First-principles data

formula & case & functional & remark & occupied KS defect level relative to the CBM, charge state -1 [eV] \\
\hline
an O vacancy holding one H in amorphous Ga-Sn oxide (Ga:Sn = 1:1) & mean over sites & r²SCAN & a learned potential made the glass; not checked against measurements; leaves out levels buried in the valence band, so may be too shallow; some of its traps are shallow in r2SCAN, and may ionise in a larger cell & -0.26 \\
O vacancy with one H inside, in amorphous InSbO (cation ratio In:Sb = 5:1) & mean over sites & HSE06 (relaxed in HSE06) & a learned potential made the glass; not checked against measurements; leaves out levels buried in the valence band, so may be too shallow; some of its traps are shallow in r2SCAN, and may ionise in a larger cell & -0.96 \\